DFT results

LaScAu2Ga2 [P-3m1] / r²SCAN / Vzz(La): -4.87 ×10²¹ V/m² / quadrupole asymmetry parameter for lanthanum: 0.00 / La quadrupolar coupling magnitude: 24.3 MHz / max. NQR freq. (La): 5.20 MHz / Vzz(Sc): 1.57 ×10²¹ V/m² / quadrupole asymmetry parameter for scandium: 0.00
orthorhombic Mg₅WRh₆ [Immm] / r²SCAN / reflectivity (450 nm): 56 % / reflectivity (550 nm): 56 % / reflectivity (633 nm): 55 % / reflectivity (650 nm): 55 %
ScPd14Ga [P4/mmm] / r²SCAN / bare plasma frequency ωpl: 4.10 eV / rms Fermi velocity ⟨v_F²⟩^(1/2): 3.29 ×10⁵ m/s / bulk resistivity × electron mean free path: 11.3 ×10⁻¹⁶ Ω m² / minimum plasma energy ħω_p: 3.69 eV / plasma frequency along the direction where it is highest: 4.29 eV / ρ × λ (best axis): 10.6 ×10⁻¹⁶ Ω m²
tetragonal CoCrO₄ [I4₁md] / r2SCAN+U / ⟨q_Bader⟩(Co): 1.64 e / ⟨q_Bader⟩(Cr): 2.13 e / ⟨q_Bader⟩(O): -0.94 e
orthorhombic BaPt₃Ga₅ [Cmcm] / r²SCAN / DOS at EF with SOC: 0.37 per eV per atom
HfMo2Mn9 [Cm] / r²SCAN / saturation magnetization: 0.28 T / DOS spin polarization at EF: 9 %
CsLaFeZr6Cl18 [P-31c] / r2SCAN+rVV10 / E_hull: 0.0 meV per atom / E_coh per atom: 4.75 eV per atom / ρ: 3.45 g/cm^3
tetragonal YAuTe₂ [P4̄2₁m] / r²SCAN / r2SCAN band gap before spin-orbit correction: 0.47 eV